DFT results

Task: estimate the HSE06 result for C substituting for P in LaPd4P2 (space group P42/mnm) (1 in 8).
Answer: substitution energy 4.24 eV